Calculated properties

Within evGW@r2SCAN, BiGa2FeO6 (space group R3) (remark: not the ground state) is found to have a calculated band gap of 3.8 eV.

Cd8Mg2S6TeSe3 (space group Pm, #6) was studied in HSEsol, where its calculated band gap equals 1.6 eV.

Within DFT (r2SCAN), Cr3W3C2N4 (space group P3m1, #156) is found to have a calculated band gap of 0.0 eV.

Within DD-PBE0, C8H26Al2N4 (space group P-1, #2) is found to have a calculated band gap of 6.9 eV.

CH4N2O (space group P4/nmm, #129) was studied in rev-vdW-DF2, where its calculated band gap equals 4.5 eV.

Within r2SCAN+rVV10, germane (GeH4) (space group P212121, #19) is found to have a calculated band gap of 6.3 eV.

Within rSCAN, NbSiC2 (space group R3m, #160) is found to have a calculated band gap of 0.0 eV.

A two-dimensional structure of Nb2S3Te (uniaxial Δa/a_0 = -0.8%, with a the shortest lattice vector) was studied in r2SCAN+rVV10, where its calculated band gap equals 0.0 eV.